Computed values

monoclinic Ba₂NbO(PO₄)₂F [P2₁] by r2SCAN => O 2p PDOS per atom integrated over occupied states 5.0, band center ε_2p − E_VBM of occupied O states -2.35 eV, F 2p PDOS per atom integrated over occupied states 5.7, band center ε_2p − E_VBM of occupied F states -2.72 eV
La3Pd4Sn4 [Immm] by r2SCAN => La 5d PDOS per atom integrated over occupied states 2.1, occupied La 5d band centre relative to EF -2.38 eV, La 4f PDOS per atom integrated over occupied states 0.2, occupied La 4f band centre relative to EF -1.95 eV, Pd 4d PDOS per atom integrated over occupied states 9.3, occupied Pd 4d band centre relative to EF -3.48 eV
monoclinic Sc₆CuAl₃ [P2₁/m] by r2SCAN => Sc 3d PDOS per atom integrated over occupied states 1.9, occupied Sc 3d band centre relative to EF -1.41 eV, Cu 3d PDOS per atom integrated over occupied states 9.7, occupied Cu 3d band centre relative to EF -3.28 eV, Al 3p PDOS per atom integrated over occupied states 2.6, occupied Al 3p band centre relative to EF -2.24 eV
tetragonal Mg₅PdIn₂ [I4/mmm] by r2SCAN => Pd 4d PDOS per atom integrated over occupied states 9.6, occupied Pd 4d band centre relative to EF -3.09 eV, In 5s PDOS per atom integrated over occupied states 1.4, occupied In 5s band centre relative to EF -5.57 eV, In 5p PDOS per atom integrated over occupied states 2.9, occupied In 5p band centre relative to EF -3.12 eV